Relaxed structures from a DFT study of Li on Ga's site next to Mg on Ga's site in GaN (P63mc)

They can include metastable forms, forms that only their symmetry keeps from distorting, and reference structures, such as a clean host or a free molecule. Many lattices were held, and may come from another functional. Learned potentials proposed many of the starting structures, and made any amorphous part.

A supercell with the defect (34 Ga, 1 Li, 1 Mg and 36 N atoms, charge -1, net moment 2 μB), relaxed in r2SCAN:
72
Lattice="-7.9599 2.7574 5.1846 7.9599 -2.7574 5.1846 4.7759 8.2721 5.1846" pbc="T T T"
N 0.009 1.844 1.945
Ga -1.6 0.938 2.595
Ga 1.582 0.906 2.596
N 6.376 -1.832 4.54
N 4.774 0.926 4.544
N -1.597 1.026 4.512
N -3.199 3.702 4.548
N 0.019 3.686 4.545
N 3.186 3.686 4.543
N 1.6 0.926 4.55
Ga 4.793 -0.915 5.184
Ga -0.008 1.842 5.176
Ga 6.369 1.84 5.189
Ga -3.18 1.852 5.176
Ga 3.186 1.851 5.191
Ga -1.583 4.58 5.183
Ga 1.599 4.603 5.188
Ga 4.773 4.602 5.238
Ga 3.189 7.361 5.21
N 4.758 -0.89 7.128
N -3.18 1.838 7.136
N -0.001 1.84 7.133
N 3.17 1.839 7.14
N 6.379 1.822 7.139
N 4.779 4.534 7.145
N -4.776 4.605 7.142
N -1.593 4.588 7.139
N 1.589 4.589 7.133
N 7.96 4.588 7.137
N -0.019 7.354 7.128
N 3.092 7.42 7.122
N 6.437 7.397 7.123
Li 4.732 6.411 7.683
Ga -1.588 0.898 7.767
Ga 1.587 0.919 7.773
Ga 4.77 0.937 7.778
Ga 7.966 0.916 7.779
Ga -3.191 3.672 7.777
Ga 0.004 3.673 7.78
Ga 3.201 3.695 7.779
Ga 6.351 3.681 7.769
Ga 9.569 3.684 7.769
Ga -4.78 6.44 7.78
Ga -1.595 6.428 7.786
Ga 1.591 6.429 7.786
Ga 7.944 6.426 7.771
Ga 0.006 9.19 7.775
N 1.589 0.915 9.723
N 6.39 3.648 9.728
N -0.009 3.662 9.729
N 3.174 3.675 9.737
N 9.557 3.677 9.731
N -1.617 6.434 9.73
N 1.5 6.388 9.697
N 7.994 6.429 9.724
N -3.178 9.189 9.742
N -0.002 9.192 9.726
N 4.86 6.386 9.854
Mg 3.148 7.379 10.301
Ga 0.001 1.833 10.369
Ga 3.17 1.843 10.373
Ga 1.579 4.605 10.363
Ga 4.796 4.552 10.361
Ga 7.967 4.591 10.365
Ga -0.009 7.342 10.363
Ga 6.416 7.358 10.364
Ga -1.593 10.107 10.396
N 1.592 4.595 12.322
N 4.778 4.585 12.324
N 6.372 7.351 12.324
N 3.194 7.345 12.359
Ga 4.765 6.435 12.966

A supercell with the defect (34 Ga, 1 Li, 1 Mg and 36 N atoms, charge -1, net moment 2 μB), relaxed in HSE06:
72
Lattice="-7.9599 2.7574 5.1846 7.9599 -2.7574 5.1846 4.7759 8.2721 5.1846" pbc="T T T"
N 0.02 1.846 1.947
Ga 1.604 0.898 2.59
Ga -1.582 1.002 2.619
N 6.377 -1.827 4.543
N 4.775 0.926 4.543
N -1.59 1.024 4.517
N -3.197 3.699 4.546
N 0.016 3.686 4.545
N 3.181 3.684 4.542
N 1.603 0.926 4.551
Ga 3.19 7.352 5.115
Ga 4.79 -0.914 5.174
Ga 0.001 1.842 5.178
Ga 6.369 1.839 5.186
Ga -3.181 1.852 5.181
Ga 3.186 1.85 5.187
Ga -1.584 4.581 5.18
Ga 1.596 4.597 5.183
Ga 4.768 4.592 5.237
N 4.764 -0.902 7.126
N -3.168 1.84 7.137
N 0.007 1.833 7.135
N 3.171 1.828 7.138
N 6.38 1.824 7.138
N 4.763 4.532 7.142
N -4.767 4.614 7.142
N -1.587 4.591 7.137
N 1.587 4.577 7.131
N 7.956 4.595 7.138
N -0.016 7.358 7.125
N 6.419 7.395 7.136
N 2.981 7.471 7.068
Li 4.866 6.381 7.685
Ga -1.586 0.907 7.763
Ga 1.592 0.915 7.778
Ga 4.772 0.939 7.777
Ga 7.971 0.924 7.777
Ga -3.187 3.675 7.771
Ga -0.001 3.662 7.779
Ga 3.202 3.682 7.776
Ga 6.346 3.688 7.763
Ga 9.557 3.686 7.763
Ga -4.777 6.441 7.779
Ga -1.602 6.428 7.785
Ga 1.528 6.384 7.807
Ga 7.942 6.448 7.757
Ga 0.004 9.192 7.784
N 1.591 0.914 9.726
N -0.01 3.659 9.729
N 3.174 3.672 9.736
N 6.384 3.652 9.727
N 9.546 3.673 9.729
N -1.617 6.434 9.729
N 1.499 6.383 9.704
N 7.993 6.431 9.723
N -3.171 9.186 9.75
N 0.002 9.19 9.729
N 4.858 6.388 9.879
Mg 3.131 7.383 10.334
Ga 0.007 1.831 10.368
Ga 3.171 1.84 10.376
Ga 4.789 4.538 10.368
Ga 1.578 4.596 10.365
Ga 7.959 4.594 10.356
Ga -0.016 7.343 10.366
Ga 6.428 7.365 10.37
Ga -1.584 10.11 10.416
N 1.594 4.597 12.322
N 4.779 4.59 12.327
N 6.376 7.349 12.329
N 3.194 7.346 12.387
Ga 4.773 6.435 12.967

A supercell with the defect (34 Ga, 1 Li, 1 Mg and 36 N atoms, charge -1, net moment 2 μB), relaxed in PBEsol:
72
Lattice="-7.9599 2.7574 5.1846 7.9599 -2.7574 5.1846 4.7759 8.2721 5.1846" pbc="T T T"
N 0.01 1.841 1.946
Ga -1.599 0.933 2.595
Ga 1.584 0.901 2.596
N 6.375 -1.831 4.542
N 4.774 0.927 4.544
N -1.597 1.03 4.511
N -3.2 3.702 4.549
N 0.019 3.687 4.546
N 3.185 3.686 4.544
N 1.599 0.924 4.551
Ga 4.79 -0.914 5.186
Ga -0.007 1.841 5.175
Ga 3.183 1.848 5.191
Ga 6.368 1.841 5.19
Ga -3.179 1.852 5.177
Ga -1.585 4.581 5.184
Ga 1.598 4.603 5.189
Ga 4.772 4.605 5.233
Ga 3.188 7.361 5.215
N 4.759 -0.889 7.13
N -3.177 1.838 7.137
N 0 1.839 7.133
N 3.169 1.838 7.14
N 6.38 1.821 7.14
N 4.778 4.522 7.139
N -4.776 4.607 7.143
N -1.592 4.588 7.14
N 1.589 4.589 7.134
N 7.959 4.589 7.139
N -0.022 7.354 7.129
N 3.092 7.417 7.124
N 6.442 7.397 7.121
Li 4.745 6.419 7.719
Ga -1.588 0.901 7.769
Ga 1.587 0.918 7.772
Ga 4.77 0.936 7.779
Ga 7.966 0.913 7.78
Ga -3.191 3.672 7.776
Ga 0.004 3.673 7.78
Ga 3.2 3.694 7.781
Ga 6.351 3.68 7.772
Ga 9.565 3.683 7.77
Ga -4.779 6.44 7.778
Ga -1.597 6.428 7.784
Ga 1.593 6.433 7.783
Ga 7.943 6.43 7.772
Ga 0.005 9.191 7.772
N 1.59 0.916 9.723
N 6.389 3.647 9.73
N -0.01 3.662 9.73
N 3.176 3.677 9.738
N 9.556 3.677 9.733
N -1.618 6.435 9.731
N 1.496 6.386 9.697
N 7.994 6.43 9.726
N -3.179 9.191 9.741
N -0.001 9.192 9.725
N 4.866 6.379 9.804
Mg 3.173 7.367 10.294
Ga 0.002 1.833 10.37
Ga 3.172 1.846 10.374
Ga 1.58 4.604 10.363
Ga 4.797 4.581 10.353
Ga 7.964 4.593 10.364
Ga -0.009 7.343 10.364
Ga 6.39 7.343 10.353
Ga -1.592 10.109 10.397
N 1.591 4.595 12.323
N 4.778 4.584 12.327
N 6.372 7.351 12.325
N 3.192 7.346 12.372
Ga 4.768 6.434 12.962

A supercell with the defect (34 Ga, 1 Li, 1 Mg and 36 N atoms, charge -1, net moment 2 μB), relaxed in RPBE:
72
Lattice="-7.9599 2.7574 5.1846 7.9599 -2.7574 5.1846 4.7759 8.2721 5.1846" pbc="T T T"
N 0.007 1.842 1.946
Ga -1.597 0.927 2.597
Ga 1.579 0.898 2.596
N 6.374 -1.835 4.54
N 4.774 0.926 4.545
N -1.597 1.018 4.516
N 0.018 3.686 4.548
N 3.189 3.687 4.545
N 1.598 0.925 4.552
N -3.199 3.7 4.55
Ga 4.79 -0.916 5.185
Ga -3.18 1.849 5.177
Ga -0.009 1.839 5.176
Ga 3.184 1.849 5.191
Ga 6.368 1.843 5.19
Ga -1.585 4.581 5.185
Ga 1.6 4.603 5.188
Ga 4.773 4.61 5.24
Ga 3.193 7.36 5.22
N 4.761 -0.893 7.131
N -3.183 1.836 7.137
N -0.002 1.839 7.135
N 3.171 1.841 7.141
N 6.379 1.826 7.141
N -4.779 4.603 7.144
N -1.593 4.588 7.142
N 1.59 4.589 7.134
N 7.96 4.589 7.139
N -0.016 7.352 7.13
N 3.117 7.404 7.133
N 6.415 7.383 7.132
N 4.779 4.551 7.151
Li 4.741 6.423 7.723
Ga -1.59 0.896 7.765
Ga 1.587 0.917 7.772
Ga 4.771 0.935 7.78
Ga 7.965 0.915 7.78
Ga -3.192 3.67 7.777
Ga 0.005 3.673 7.781
Ga 3.203 3.699 7.781
Ga 6.349 3.685 7.772
Ga 9.57 3.685 7.767
Ga -4.777 6.439 7.778
Ga -1.596 6.429 7.784
Ga 1.602 6.432 7.786
Ga 7.935 6.428 7.771
Ga 0.005 9.19 7.773
N 1.589 0.913 9.724
N 6.39 3.649 9.731
N -0.009 3.664 9.731
N 3.176 3.677 9.739
N 9.561 3.679 9.731
N -1.618 6.438 9.733
N 1.507 6.391 9.701
N 7.991 6.43 9.725
N -3.179 9.192 9.736
N -0.005 9.193 9.727
N 4.856 6.386 9.782
Ga 4.796 4.584 10.347
Ga 6.387 7.344 10.348
Mg 3.172 7.367 10.288
Ga 0.001 1.833 10.369
Ga 3.171 1.845 10.375
Ga 1.582 4.606 10.364
Ga 7.967 4.592 10.365
Ga -0.006 7.344 10.364
Ga -1.597 10.106 10.403
N 1.592 4.595 12.324
N 4.779 4.585 12.321
N 3.194 7.344 12.349
N 6.371 7.35 12.32
Ga 4.766 6.435 12.959
